Calculated properties

crystal & space group & case & theory & quadrupole coupling eQVzz/h of ²⁷Al [MHz] & net spin on the atom (in its Voronoi cell) [electrons] \\
\hline
α-Al$_2$O$_3$ & R-3c & Hf-vacancy pair (Hf$_\text{Al}$–Vac$_\text{Al}$), charge -1, spin 1/2, about C1 symmetry, nucleus: Al with 6 O at 1.83 to 1.96 Å, 1.87 Å from the atom with the most spin & DD-PBE0 on HSE06 geometries & -2.03 & -0.007 \\
wurtzite AlN & P63mc & Ga on Al's site next to a vacancy of Al, charge -1, spin 1, about C1 symmetry, nucleus: Al with 4 N at 1.86 to 1.89 Å, 3.8 Å from the atom with the most spin, mean of 2 alike & r2SCAN on HSE06 geometries & 2.84 & -0.002 \\